Simulation summary

Crystal, Symmetry, System, Theory, Remark, Result, observed
intermetallic PtCu6, #166, "(10-11) slab, 10.4-Å-thick slab", r²SCAN+D3(BJ), -, specific surface energy 2.3 J/m^2, -
intermetallic ZrPd5Zn4, #123, -, r²SCAN+SOC, -, mean density of states in a window of roughly ±0.4 eV centred on E_F 0.408 states/eV per atom, -
zirconium molybdenum telluride ZrMoTe4, #8, -, r²SCAN+rVV10, -, mean interlayer distance 6.902 angstrom, -
SrNi4Ga2, I4/mcm, "(101) surface, 7.9 Å film", PBEsol+DMFT, -, largest persistent d-electron local moment in the paramagnet 0.204 μ_B; largest instantaneous d-shell magnetic moment 0.982 μ_B; mass enhancement m*/m 1.456, -
YLF (YLF), -, "(001) slab, 13.3-Å-thick slab", DFT-PBEsol, -, E_vac − E_CBM 1.7 eV, -
cobalt indium oxide Co3In2O8, #12, "neutral vacancy on the cobalt sublattice (site 2 of 2), 26-site supercell", HSE12s, -, total spin moment per cell 5 μ_B; maximum local spin moment 1.194 μ_B, -
magnesium cadmium mercury telluride Mg3Cd2HgTe6, #156, "neutral antisite cadmium on the mercury sublattice, 48 atoms per supercell, pure elements as reference", hybrid DFT (HSE06), doubtful: it includes the strain energy of another functional's geometry, E_form -0.6 eV, -
Fe3Co4Ga, P4/mmm, "neutral Fe vacancy (site 3 of 3), 32-atom cell, from the pure elements", DFT-PBEsol, -, E_form 2.1 eV, -
Sr3Pt7Zn2, C2/m, "In substituting for Zn, 1 in 6", AM05, doubtful: it includes the strain energy of another functional's geometry, ΔE_sub 0.4 eV, -
MgHg2Te3, Cc, -, PET-OMat-S+D3(BJ) (machine-learned potential), -, volume per atom 34 A^3/atom, -
ruthenium silicide Ru5Si3, #55, "ruthenium-site iron (next to 7 Ru and 6 Si), sublattice concentration 1/20", MACE-MPA-0 (machine-learned potential), -, ΔE_sub 0.3 eV, -
Ba2Zn, I4/mmm, "(110) surface, 14.3 Å film", hybrid DFT (HSE06), -, work function Φ 2.5 eV, -
ditungsten boride, #140, "boron-site phosphorus, sublattice concentration 1/8", DFT (LDA), doubtful: it includes the strain energy of another functional's geometry, ΔE_sub 0.6 eV, -
Co2Pd2Ni, I4mm, -, hybrid DFT (HSE06), -, magnetic moment 1.1 Bohr magnetons per atom, -
intermetallic W5Mo, #12, "(110) slab, 12.0-Å-thick slab", r²SCAN+SOC, -, mean density of states in a window of roughly ±0.2 eV centred on E_F 0.629 states/eV per atom, -
intermetallic RhBi2, #14, "(001) slab, 12.3-Å-thick slab", hybrid DFT (HSE06), -, calculated E_gap 0.0 eV, "bulk RhBi2 (phase not stated): band gap = 0 eV (a metal, no gap)"